DFT results

When Ge replacing Mn (next to 3 F and 3 S) in LiMn3S4F2 (P-3m1) (1 in 9) is calculated with DFT-HSE06, the density of electronic states g(E) within roughly 0.4 eV on either side of the Fermi level is 0.167 states/eV per atom, the spin polarisation near the Fermi level is 98.82 %, the net magnetic moment of the simulation cell (spin only) is 31 Bohr magnetons and the max. atomic spin moment ms is 4.297 Bohr magnetons.

We ran DFT-PBEsol on a neutral Cu vacancy (next to 2 Au and 10 Cu) in AuCu5 (P-62m) (36-atom cell) and found that its density of electronic states g(E) within roughly 0.4 eV on either side of the Fermi level is 0.304 states/eV per atom.

We ran BEEF-vdW on Zn substituting for Mn in Ti2MnIr2CoAl2 (P-4m2) (1 in 4) (remark: doubtful: it includes the strain energy of another functional's geometry) and found that its ΔE_sub is 0.85 eV.

When a (100) slab of TiTa2NbC4 (titanium tantalum niobium carbide) (I-4m2) (11.0 Å film) is calculated with PET-OMat-S (machine-learned potential), the surface energy σ is 1.27 J m-2.

We ran vdW-DF-cx on a freestanding sheet of cadmium dichloride (R-3m) (2 layers) and found that its ionisation energy is 8.03 eV.

When the BaGaSbF (100) surface (P4/nmm) (9.6 Å film) is calculated with PET-MAD-S 1.6 (machine-learned potential), the surface energy σ is 0.35 J m-2.

When neutral antisite Y on the Pt sublattice (5-fold site) in Y2TiPt3Al4 intermetallic (P-4m2) (30-atom cell) is calculated with HSE03, the density of electronic states g(E) within roughly 0.4 eV on either side of the Fermi level is 0.500 states/eV per atom.

When the (10-10) surface of Mg6Pt2Ag (P-3m1) (8.0 Å film) is calculated with r²SCAN+SOC, the calculated energy gap is 0.00 eV.